Calculated properties

HgZn4Te5 [R3m], +2% uniaxial strain along [0001], other dimensions held by WC → directional harmonic mean hole mass ⟨1/mh*⟩⁻¹ 0.150 m0
C6Br4O6Ru2 [C2/m] by r2SCAN+D3(BJ) (remark: doubtful) → directional harmonic mean hole mass ⟨1/mh*⟩⁻¹ 5.335 m0
YAuO2 [No. 194] by AM05 → directional harmonic mean hole mass ⟨1/mh*⟩⁻¹ 0.816 m0
Cd5ZnS2Te4 [No. 8], (001)-plane biaxial strain: +3%, cell clamped out of plane by DFT-PBEsol → directional harmonic mean hole mass ⟨1/mh*⟩⁻¹ 0.150 m0, avg. in-plane stress (+ = tension) 2.877 GPa
InScN2 [P-3m1] by DFT (r2SCAN) (remark: doubtful) → directional harmonic mean hole mass ⟨1/mh*⟩⁻¹ 0.305 m0
MgBi4O8 [No. 2] by WC → directional harmonic mean hole mass ⟨1/mh*⟩⁻¹ 1.255 m0
C9H10N2 [No. 4] by GLLB-SC → directional harmonic mean hole mass ⟨1/mh*⟩⁻¹ 3.571 m0
ZrSn2PtS8 [P3m1] by rev-vdW-DF2 → directional harmonic mean hole mass ⟨1/mh*⟩⁻¹ 1.730 m0
KMgBiBr6 [P312], at 3 GPa by DFT (r2SCAN) (remark: doubtful) → directional harmonic mean hole mass ⟨1/mh*⟩⁻¹ 2.503 m0
K2AgCuTe2 [No. 187] by AM05 → directional harmonic mean hole mass ⟨1/mh*⟩⁻¹ 0.167 m0, modulus of rigidity (Hill average) 18.67 GPa, Young's modulus (Voigt–Reuss–Hill average) 46.78 GPa, C11 90.71 GPa, C12 40.14 GPa
C10H24Cu2N4O8 [No. 2], P = 2 GPa by SCAN+rVV10 (remark: not the ground state; doubtful) → directional harmonic mean hole mass ⟨1/mh*⟩⁻¹ 2.695 m0
ordered Hf0.75Zr0.25O2 [No. 121], -1% (001) biaxial strain by DFT-PBEsol (remark: doubtful) → directional harmonic mean hole mass ⟨1/mh*⟩⁻¹ 1.248 m0